Computed values

Ni12Ti (space group #139)
functional: r²SCAN
average DOS within approximately ±0.4 eV of the Fermi level: 1.285 states/eV per atom
spin polarization P close to the Fermi level: -62.75 %
highest spin moment of any atom: 0.635 μ_B

CaCl4CsRb, (100)-oriented film, thickness ≈ 8 Å, Ba substituted for the outermost Ca
functional: r²SCAN
CBM depth below vacuum: 1.22 eV

CaCuSb (space group #194), (11-20) facet, d_slab = 6.6 Å
functional: r²SCAN
CBM depth below vacuum: 3.57 eV

Ir2CoPt (space group P4mm)
functional: vdW-DF-C09
average DOS within approximately ±0.2 eV of the Fermi level: 1.139 states/eV per atom
average band velocity magnitude at EF: 3.801 10⁵ m/s
spin polarization P close to the Fermi level: -15.77 %
highest spin moment of any atom: 1.352 μ_B

CoO6OsSr2 (space group #87), (100) facet, d_slab = 11.0 Å
functional: r²SCAN
remark: doubtful
specific surface energy: 1.08 J/m^2

Br6KNaPb2 (space group #146), neutral Na_{Pb} (site 1 of 2), supercell of 30 atoms
functional: r²SCAN
remark: doubtful: the moment doesn't fit the electron count, so bands are partly filled on this k-mesh
calculated largest eigenvalue gap in the neighborhood of the Fermi level: 3.319 eV
calculated occupied-unoccupied gap: 0.000 eV

PdTe5 (space group P2/m)
functional: r²SCAN
mean atomic volume: 29.6 A^3/atom

Pd4Sb4Sr3 (space group #47), neutral Pd_{Sb} (10-fold site), 33 atoms per supercell, pure elements as reference
functional: rMS-RPBEl
remark: doubtful: it includes the strain energy of another functional's geometry
defect formation enthalpy ΔHf: 1.62 eV